First-principles data

Within DD-r²SCAN, O-site C (C_O) in m-hafnium(IV) oxide (O site in a shell of 3 Hf, mean radius 2.08 Å, charge states +1 and 0 with net moments of 1 μB and 0 μB respectively, the 0 state being metastable) (remark: it has rearranged away from the named sites; one charge is never the lowest (negative U)) is found to have a charge-state transition level (+1/0) referenced to the VBM of 3.96 eV and a charge-state transition level (+1/0) under the CBM of 2.62 eV.